Simulation summary

compound & symmetry & method & result \\
\hline
C2H16N4O18P2U2 & P-1 & r2SCAN+rVV10 & average Bader charge of N -0.12 e; average Bader charge of H 0.29 e; average Bader charge of U 3.10 e; average Bader charge of C 0.31 e; average Bader charge of P 3.67 e; average Bader charge of O -1.02 e \\
LaSc$_4$Zn$_5$ & No. 123 & DFT-r2SCAN & average Bader charge of La 0.99 e; average Bader charge of Sc 1.45 e; average Bader charge of Zn -1.35 e \\
LaBiS$_3$ & No. 11 & r2SCAN+rVV10 & average Bader charge of La 1.92 e; average Bader charge of Bi 1.38 e; average Bader charge of S -1.10 e \\
Rb$_2$YGaBr$_6$ & No. 14 & r2SCAN+rVV10 & average Bader charge of Rb 0.86 e; average Bader charge of Y 2.08 e; average Bader charge of Ga 0.69 e; average Bader charge of Br -0.75 e \\
Sc$_5$Ni$_4$Al & No. 123 & DFT-r2SCAN & average Bader charge of Sc 1.45 e; average Bader charge of Ni -1.52 e; average Bader charge of Al -1.18 e \\
ScRhZnGa & F-43m & DFT-r2SCAN & average Bader charge of Sc 1.49 e; average Bader charge of Rh -1.15 e; average Bader charge of Zn -0.09 e; average Bader charge of Ga -0.25 e \\
CsLiAm$_2$O$_4$ & No. 63 & DFT-r2SCAN & average Bader charge of Cs 0.78 e; average Bader charge of Li 0.88 e; average Bader charge of Am 1.94 e; average Bader charge of O -1.39 e \\
SrIrPd$_2$Al$_4$ & No. 166 & DFT-r2SCAN & average Bader charge of Sr 1.32 e; average Bader charge of Ir -3.23 e; average Bader charge of Pd -1.97 e; average Bader charge of Al 1.46 e \\
Ca$_3$Ge & No. 63 & DFT-r2SCAN & average Bader charge of Ge -2.76 e \\
CoRu2Ga3 & P4/mmm & DFT-r2SCAN & average Bader charge of Co -0.25 e; average Bader charge of Ru -0.60 e; average Bader charge of Ga 0.48 e \\
KNaCuP$_2$O$_7$ & No. 14 & r2SCAN+U & average Bader charge of K 0.89 e; average Bader charge of Na 0.90 e; average Bader charge of Cu 1.30 e; average Bader charge of P 3.85 e; average Bader charge of O -1.54 e \\
CsPa$_2$Br$_8$ & No. 2 & r2SCAN+rVV10 & average Bader charge of Cs 0.88 e; average Bader charge of Pa 2.12 e; average Bader charge of Br -0.64 e \\
ZnGaAl$_{14}$ & No. 38 & DFT-r2SCAN & average Bader charge of Zn -0.50 e; average Bader charge of Ga -0.82 e; average Bader charge of Al 0.09 e \\
Ni7Pt5 & Pmmm & DFT-r2SCAN & average Bader charge of Ni 0.31 e; average Bader charge of Pt -0.43 e \\
LaRhGe$_2$ & No. 71 & DFT-r2SCAN & average Bader charge of La 1.52 e; average Bader charge of Rh -0.88 e; average Bader charge of Ge -0.32 e \\
NaCuCdF6 & P-31c & DFT-r2SCAN & average Bader charge of Na 0.92 e; average Bader charge of Cu 1.75 e; average Bader charge of Cd 1.52 e; average Bader charge of F -0.70 e \\
C$_4$H$_2$OS$_4$ & No. 14 & r2SCAN+rVV10 & average Bader charge of C 0.01 e; average Bader charge of H 0.11 e; average Bader charge of O -1.19 e; average Bader charge of S 0.23 e \\
Mo$_3$Cr$_3$C & No. 227 & DFT-r2SCAN & average Bader charge of Mo 0.47 e; average Bader charge of Cr 0.07 e; average Bader charge of C -1.61 e \\
Ag$_2$Zn$_4$Al$_5$ & No. 55 & DFT-r2SCAN & average Bader charge of Ag -0.90 e; average Bader charge of Zn -0.42 e; average Bader charge of Al 0.70 e \\
Y$_3$MgAg$_3$In$_2$ & No. 38 & DFT-r2SCAN & average Bader charge of Y 1.63 e; average Bader charge of Mg 1.35 e; average Bader charge of Ag -1.71 e; average Bader charge of In -0.56 e \\
cubic perovskite TlMnCl$_3$ & No. 221 & r2SCAN+U+rVV10 & average Bader charge of Tl 0.81 e; average Bader charge of Mn 1.47 e; average Bader charge of Cl -0.76 e \\
MnGa$_2$Br$_6$Cl$_2$ & No. 12 & r2SCAN+U+rVV10 & average Bader charge of Mn 1.40 e; average Bader charge of Ga 1.46 e; average Bader charge of Br -0.51 e; average Bader charge of Cl -0.64 e \\
Ti$_2$CuH$_2$ & No. 139 & DFT-r2SCAN & average Bader charge of Ti 1.40 e; average Bader charge of Cu -1.27 e; average Bader charge of H -0.76 e \\
BaLaTcN$_4$ & No. 11 & DFT-r2SCAN & average Bader charge of Ba 1.53 e; average Bader charge of La 1.96 e; average Bader charge of Tc 1.88 e; average Bader charge of N -1.34 e \\
TlEuW$_2$O$_8$ & No. 15 & DFT-r2SCAN & average Bader charge of Tl 0.86 e; average Bader charge of Eu 2.22 e; average Bader charge of W 3.07 e; average Bader charge of O -1.15 e \\
NpCo2Ge2 & I4/mmm & DFT-r2SCAN & average Bader charge of Np 1.49 e; average Bader charge of Co -0.25 e; average Bader charge of Ge -0.50 e \\
Ba$_4$LuMn$_3$O$_{12}$ & No. 166 & r2SCAN+U & average Bader charge of Ba 1.61 e; average Bader charge of Lu 2.20 e; average Bader charge of Mn 1.97 e; average Bader charge of O -1.21 e \\
Cs$_2$PbCo$_3$F$_{12}$ & No. 2 & r2SCAN+U & average Bader charge of Cs 0.94 e; average Bader charge of Pb 1.64 e; average Bader charge of Co 1.85 e; average Bader charge of F -0.76 e \\
MnInCr$_2$O$_6$ & No. 1 & r2SCAN+U & average Bader charge of Mn 1.83 e; average Bader charge of In 1.96 e; average Bader charge of Cr 1.88 e; average Bader charge of O -1.26 e \\
Ba$_2$SbTeSe$_5$ & No. 36 & r2SCAN+rVV10 & average Bader charge of Ba 1.48 e; average Bader charge of Sb 0.97 e; average Bader charge of Te 0.40 e; average Bader charge of Se -0.87 e \\
LaMg$_2$Rh$_2$ & No. 127 & DFT-r2SCAN & average Bader charge of La 1.05 e; average Bader charge of Mg 1.52 e; average Bader charge of Rh -2.04 e \\
LaRhPdIn & No. 187 & DFT-r2SCAN & average Bader charge of La 1.51 e; average Bader charge of Rh -0.95 e; average Bader charge of Pd -0.83 e; average Bader charge of In 0.28 e \\